Calculated properties

When CuGeF6 (space group #2) is calculated with r2SCAN+U, the shear modulus is 20 GPa and the Young's modulus is 51 GPa.
When RbBa2Zr2N4F (space group #139) is calculated with r²SCAN, the shear modulus is 28 GPa and the Young's modulus is 75 GPa.
We ran r2SCAN+rVV10 on Be5ZnAs2Se3 (space group I-4m2) and found that its shear modulus is 52 GPa and its Young's modulus is 129 GPa.
We ran PBEsol on HfNb5Mo6 (space group #164) and found that its shear modulus is 70 GPa and its Young's modulus is 191 GPa.
We ran r2SCAN+rVV10 on HfGeSi (space group #63) and found that its shear modulus is 91 GPa and its Young's modulus is 221 GPa.
When ordered Ba0.8Sr0.2O (space group #87) is calculated with r²SCAN, the shear modulus is 40 GPa and the Young's modulus is 102 GPa.
When SiB2S3 (space group #166) is calculated with r²SCAN, the shear modulus is 8 GPa and the Young's modulus is 21 GPa.
When ordered Sn0.375Ge0.5Si0.125 (space group #160) is calculated with r2SCAN+rVV10, the shear modulus is 41 GPa and the Young's modulus is 100 GPa.